hexagonal RuZr5Sb3 (space group P6_3/mcm) was studied in r²SCAN, where its volume equals 21.3 Å³/atom. Within HSE, tetragonal BiSrRb (space group P4/nmm) is found to have a magnetic moment of 0.00 μB/atom. Within HSEsol, monoclinic SbI3Cl6 (space group C2/m) is found to have a magnetic moment of 0.00 μB/atom. Within r²SCAN, orthorhombic AgYBaTe3 (space group Cmcm) is found to have a magnetic moment of 0.00 μB/atom. Within r²SCAN, cubic FeTcHf2 (space group Fm-3m) is found to have a formation energy of -0.30 eV/atom. cubic Pb2K2Te3 (space group I2_13) was studied in r2SCAN+rVV10, where its density equals 5.87 g/cm³, its energy above competing phases equals 11 meV/atom and its cohesive energy equals 3.01 eV/atom. orthorhombic VCs2I2Cl3 (space group Cmmm) (double counting: following, kelvin: 600) was studied in PBEsol+DMFT at 600 K, paramagnetic, where its gap of the paramagnet by DMFT equals 0.6 eV, its paramagnet's largest lasting local moment along one axis by DMFT equals 2.1 μB and its largest instantaneous local moment along one axis by DMFT equals 2.33 μB. monoclinic MoP5 (space group P2_1/m) was studied in r²SCAN, where its formation energy equals -0.18 eV/atom. Within r²SCAN, trigonal calcium magnesium nitride (CaMg2N2) (space group P-3m1) is found to have a density of 2.97 g/cm³ and a cohesive energy of 4.00 eV/atom. Na2O2 (space group Immm) was studied in r2SCAN+rVV10, where its density equals 2.54 g/cm³, its energy above competing phases equals 14 meV/atom and its cohesive energy equals 3.21 eV/atom. As measured, Na2O2 (hexagonal, P-62m) has a density of 2.6 g/cm³. tetragonal Os2SrLi2O7 (space group I4/mmm) was studied in PET-OMat, harmonic, on a structure that the potential relaxed and DFT didn't, where its lowest optical phonon at Γ (negative if imaginary) by a learned potential equals 87 cm⁻¹, its highest phonon at Γ without the LO shift by a learned potential equals 697 cm⁻¹, its lowest phonon among the waves that double the cell (negative if imaginary) by a learned potential equals -95 cm⁻¹, its most imaginary phonon (negative, or 0 if there is none) by a learned potential equals -95 cm⁻¹ and its top of the phonon spectrum by a learned potential equals 785 cm⁻¹. trigonal Li5O2F (space group P3m1) was studied in r²SCAN, where its density equals 2.06 g/cm³, its energy above competing phases equals 47 meV/atom and its cohesive energy equals 4.04 eV/atom. Within r2SCAN+rVV10, orthorhombic CuBiSe2 (space group Pnma) is found to have a shear modulus of 21 GPa and a Young's modulus of 55 GPa. Within r²SCAN, monoclinic Mg2S5 (space group Pc) is found to have a formation energy of -0.76 eV/atom. Within r²SCAN, WRu3Ga2 (space group C2/m) is found to have a volume of 14.0 Å³/atom. orthorhombic CaKSiB7 (space group Pmc2_1) was studied in r²SCAN, where its calculated band gap equals 0.00 eV. Within r²SCAN, rhombohedral Sc5Ca3N7 (space group R3m) is found to have a bulk modulus of 137 GPa. Within r2SCAN linear response, rhombohedral TiFe2MnO6 (space group R3) is found to have a spin-wave stiffness by linear response of 442 meV Å². tetragonal Ca2SiB2O7 (space group P-42_1m) was studied in r²SCAN, where its electronic permittivity by r2SCAN equals 2.99. Within r²SCAN, monoclinic Cu2Ge2O7 (space group C2/m) is found to have a density of 5.15 g/cm³ and a cohesive energy of 4.32 eV/atom. Within r²SCAN, hexagonal ThRb2F6 (space group P-62m) is found to have a density of 5.50 g/cm³, an energy above competing phases of -25 meV/atom and a cohesive energy of 5.29 eV/atom. orthorhombic ReYB2 (space group Pnma) was studied in r²SCAN, where its volume equals 12.6 Å³/atom. Within GGA-PBE, orthorhombic Be4CoC (space group Cmcm) is found to have a largest atomic moment of 0.80 μB, a magnetisation of 0.20 T, a size of the spin polarisation at Fermi level of 14 % and a lead of parallel spins over the best other order of 0.0 meV per magnetic atom. monoclinic RhBi2S4Cl (space group C2/m) was studied in r2SCAN+rVV10, where its magnetic moment equals 0.00 μB/atom.